We ran DFT (r2SCAN) on a neutral calcium vacancy in Rh3CaTe6 in P-31m, #162 (Ca-rich) and found that its formation enthalpy is 3.5 eV.

We ran DFT (r2SCAN) on a neutral Mn vacancy in Lu2MnSi4 in Amm2 (Mn-rich) and found that its formation enthalpy is -0.4 eV.

We ran DFT (r2SCAN) on a neutral zinc vacancy in Zn2Ir2B in Immm, #71 (Zn-rich) and found that its formation enthalpy is 1.4 eV.

When a neutral zirconium vacancy in Zr11ScLiO23 in P1, #1 (Zr-rich) is calculated with DFT (r2SCAN), the formation enthalpy is 1.7 eV.